Computed values

When a normal Si-Si bond close to the Si(001)/SiO2 interface in model 3 (1.6 Å into the Si from interface 1, total charge 0, reaction: Si-Si + H2 → Si-H + H-Si) is calculated with HSE06 + transition-state theory with a kT/h prefactor (remark: one path at one site in one model; the reactants have a lower arrangement; not checked against measurements), the log10 of the zero-point-corrected forward rate per second (at 125 °C) is -7.8 and the log10 of the zero-point-corrected forward rate per second (at 400 °C) is 0.9.
We ran r2SCAN on tantalum at the Σ5 (310)[001] symmetric tilt grain boundary in bcc molybdenum (replacing the most tightly squeezed molybdenum atom, one solute atom for every 0.78 nm²) (remark: this method missed its lab check) and found that its segregation energy from a substitutional site in bulk Mo (negative if bound) is 0.08 eV.
When a Si atom (in C3H9Si; bonded to 3 C, and to O of the surface) of reacted SiMe3Cl (split into C3H9Si (on O) and Cl (on Hf)) on HfO2(001) (monoclinic, clean surface) (adsorbed at a surface density of 0.95 × 10¹⁴ per cm²) is calculated with r2SCAN+rVV10 (remark: the surface is metastable, as it has a lower form; other products may be lower), the shortest bond length Si-C is 1.86 Å, the longest bond length Si-C is 1.87 Å, the bond length Si-O (to the surface) is 1.70 Å and the height above the adsorbate-free surface's top heavy atom is 1.8 Å.
When CCO(ads) → CO(ads) + C(ads) on Rh(211) is calculated with RPBE//rev-vdW-DF2, the activation barrier from the adsorbed reactant is 0.44 eV.
When Ti substitutional at the Zr site of freestanding single-layer 1T-ZrS2 is calculated with rev-vdW-DF2 (remark: a lower bound, as the guest's own compounds aren't counted; not checked against measurements), the formation energy when neutral (Zr-rich, with Ti from hcp Ti) is 0.95 eV and the formation energy when neutral (S-rich, with Ti from hcp Ti) is -3.75 eV.
When an isolated pair of neutral N atoms (lowest electronic state found, spin-unrestricted) is calculated with scalar-relativistic CCSD(T) (remark: unlike r2SCAN's), the net number of unpaired spins (0.05 Å apart) is 0.00 and the net number of unpaired spins (0.25 Å apart) is 0.00.
We ran HSE06 (relaxed in HSE06) + transition-state theory with r2SCAN prefactors on an O vacancy in amorphous In-Ga-Zn oxide (In:Ga:Zn = 1:1:4) (mean over samples) (remark: a learned potential made the glass; not checked against measurements) and found that its log10 of the defect's diffusivity in cm²/s (at 100 °C, Fermi level at the conduction band minimum, with trapping at charge 0) is -21.9, its log10 of the defect's diffusivity in cm²/s (at 200 °C, Fermi level at the conduction band minimum, with trapping at charge 0) is -17.4, its log10 of the defect's diffusivity in cm²/s (at 300 °C, Fermi level at the conduction band minimum, with trapping at charge 0) is -14.6 and its log10 of the defect's diffusivity in cm²/s (at 400 °C, Fermi level at the conduction band minimum, with trapping at charge 0) is -12.5.
We ran r2SCAN on an O atom (bonded to 3 In and 1 Zn; 2.74 Å from the defect) at an O vacancy holding one H (charge +1; as H on metal; the missing O was bonded to 2 In, 1 Ga and 1 Zn; nearest metals In at 2.1 Å, Ga at 2.1 Å, In at 2.2 Å, Zn at 2.4 Å and Zn at 3.4 Å) in In-Ga-Zn oxide (amorphous, 4:1:1 metal atomic ratio) (remark: such values missed their lab check; a learned potential made the glass) and found that its quadrupole coupling C_Q of ¹⁷O is 1.62 MHz and its field-gradient asymmetry η is 0.19.
When the (CH3)3CN-covered Mo/N-terminated β-Mo2N(001) surface (1.08 nm² surface supercell) is calculated with rev-vdW-DF2, the work function (3.7 per nm²) is 2.97 eV and the mean Bader charge per adsorbate (3.7 per nm²) is -0.83 e.
When gaseous AsO2F (name: fluorodioxoarsenic) is calculated with ωB97M-V//ωB97X-D3(BJ) (remark: not checked against measurements), the vertical ionization energy is 12.77 eV, the adiabatic ionization energy is 12.24 eV, the vertical electron affinity is 1.37 eV and the adiabatic electron affinity is 2.99 eV.
When the splitting of the Si(OH)F-Si bond by F⁻ at a (100)-type edge atom of a water-solvated ten-atom silicon cage with dangling bonds saturated by hydrogen (extra explicit waters: 3, etchant: 1 M, mechanism: associative) is calculated with ωB97M-V/C-PCM//B3LYP-D4 (remark: this method missed its lab check; the change with temperature is unreliable), the log10 of the Eyring rate per bond in s⁻¹ (80 °C, 1 mol/L of etchant) is 8.1.
We ran scalar-relativistic r2SCAN on a free pair of neutral molybdenum and tin atoms (lowest electronic state found, positive when Sn carries the partial positive charge) and found that its dipole moment (0.8 Å apart) is -5.20 D, its dipole moment (0.9 Å apart) is -5.73 D, its dipole moment (1 Å apart) is -5.99 D, its dipole moment (1.1 Å apart) is -5.54 D, its dipole moment (1.2 Å apart) is -4.64 D and its dipole moment (1.3 Å apart) is -3.71 D.